crystal	space group	case	theory	remark	result
Ta2WSiC4	P3m1, no. 156	-	DFT (LDA)	doubtful: it includes the strain energy of another functional's geometry	E_form 0.20 eV per atom
BaGe2Si2	P-3m1, no. 164	-	DFT-r2SCAN	-	ρ × λ parallel to the c axis 35.66 10⁻¹⁶ Ω m²
GaB2P2Sb	P3m1	-	DFT-PBEsol	-	G_VRH 81.17 GPa; Hill-averaged Young's modulus 195.0 GPa; second-order elastic constant C11 218.1 GPa; second-order elastic constant C12 54.04 GPa; second-order elastic constant C13 43.68 GPa; second-order elastic constant C33 262.0 GPa
NaAgS	F-43m, no. 216	-	DFT-PBEsol	doubtful: the gap is so narrow that the bands may be inverted	electron band mass 0.05 m_0
Ca2CuNiIn4	Amm2, no. 38	-	DFT-r2SCAN	-	volume per atom 21.7 Å^3/atom
TaAgNi2	I4/mmm, no. 139	-	DFT-HSE06	-	E_form 0.08 eV per atom
Ba2Ca4Sr3Mg3	C2/m, no. 12	-	DFT-HSE06	-	volume per atom 44.4 Å^3/atom
PbB2SnO6	R-3, no. 148	-	DFT (LDA)	-	orientationally averaged electronic relative permittivity ε_r,∞ 3.993; direction-averaged n(0) 1.998; signed birefringence (n_ε − n_ω) -0.104
CsCuC2	P4/mmm, no. 123	-	SG4	-	compression modulus 29 GPa
GaAl3AsSb3	P3m1, no. 156	-	DFT-PBEsol	-	volume per atom 27.5 Å^3/atom
Cd3ZnS2Te2	P3m1, no. 156	under 3 GPa	Stillinger-Weber (force field)	without LO-TO splitting	top zone-centre optical mode 425 1/cm
SrGeTa2O8	C2/m	on the lattice of SrGeV2O8	DFT-PBEsol	-	calculated min. direct gap 4.212 eV
LiScAuGa	F-43m, no. 216	-	DFT-PBEsol	-	electron band mass 0.91 m_0
BaCa8As6	R-3, no. 148	-	DFT-r2SCAN	-	minimum optical phonon frequency ω_min at the Γ point (imaginary modes negative) 68.94 1/cm
TaNbCo3Ag	R3m, no. 160	-	DFT-HSE06	-	electronic DOS in a window of about ±0.2 eV centered on the Fermi energy 0.341 states/eV per atom
Pt3Sb	P6_3/mmc, no. 194	at the lattice parameters of Rh3Sb	WC	-	electronic DOS in a window of about ±0.2 eV centered on the Fermi energy 0.610 states/eV per atom